First-principles data

formula, system, theory, distance between the Cu-F neighbours that the load stretches most (at the highest stress) [Å], "radius of the largest void, to the nearest nucleus (at the highest stress) [Å]", largest lateral slip between neighbouring atoms (at the highest stress) [Å]
Σ = 5 (310) symmetric tilt boundary about [001] in fcc copper decorated with substitutional fluorine, "one F atom per 0.20 nm² of GB area, tension normal to the GB at 0 K, lateral lattice parameters fixed, 40-site bicrystal, minimum width 3.6 Å, GB spacing 12 Å, strain relative to the length of the clean bicrystal", DFT (r2SCAN), 3.16, 2.1, 0.8